DFT results

At the r²SCAN level, cubic ZnS (F-43m) with I on 3.12% of the S sites (8.0×10²⁰ cm⁻³) (periodic array of neutral dopants, at the undoped r2SCAN lattice, site symmetry -43m) (remark: not checked against measurements) shows an average I nearest-neighbor distance of 2.743 angstrom, a deviation of the iodine position from the ideal site of 0.00 angstrom and a mean bond distance between the atom to be replaced and its first neighbours in the perfect host crystal of 2.334 angstrom.